Computed values

crystal, case, functional, remark, Zn 2p core-level shift (CLS) from the mean Zn binding energy in the pristine film [eV]
amorphous InGaZnO4, "Zn atom (with a share of the trapped electrons; neighbours O at 1.94, 1.96 and 2.09 Å; nearest metal In at 2.66 Å; 1.96 Å from the defect) at an O vacancy (charge 0; the missing O was bonded to 1 In, 2 Ga and 1 Zn; nearest metals In at 1.6 Å, Zn at 2.0 Å, Ga at 2.3 Å, Ga at 2.5 Å and Ga at 2.8 Å)", HSE06 ΔSCF on r²SCAN geometries, not checked against measurements; a learned potential made the glass, -0.33